Calculated properties

[PET-OMat-S (machine-learned potential)] HfZrGe2 [Pmc21], As substituting for Ge (next to 2 Ge, 4 Hf and 3 Zr), 1 in 16: substitution energy = 0.0 eV
[PET-OMAD-S (machine-learned potential)] BaCaZn [I4mm], (100) face, 13.5 Å film: surface energy = 0.5 J/m2
[MACE-MPA-0 (machine-learned potential)] HfO₈Si₂Sn [Cmmm], neutral Hf-on-Si antisite, 24-atom cell, from the pure elements: formation energy = -2.1 eV
[DFT-r2SCAN] AgCu₁₉ [P1̄], Li incorporated on the Cu sublattice (site 9 of 10), 1 in 38: lattice constant a = 4.413 Å, lattice constant b = 5.713 Å, lattice constant c = 9.890 Å, mean distance from the doped site to its 12 nearest neighbours = 2.545 Å, change in volume per atom = 0.116 %
[DFT-PBEsol] HfPtZn [Cmcm], (100) face, 6.5 Å film: surface energy = 2.0 J/m2
[DFT-r2SCAN] Mg₂Mo₃O₈ [P6₃mc], La incorporated on the Mo sublattice, 1 in 6 (remark: doubtful: the cells may differ in a second way, such as a distortion that only some of them made, so their differences needn't come from the stated change): lattice constant a = 5.932 Å, lattice constant c = 10.07 Å
[N12] AgMg₅Sn₄ [P4/mmm] (remark: doubtful): density of states within about 0.4 eV of the Fermi level = 0.436 states/eV per atom
[DFT-PBEsol] Al₃Nb₅ [I4/mcm], (101) face, 4.5 Å film: density of states within about 0.2 eV of the Fermi level = 0.760 states/eV per atom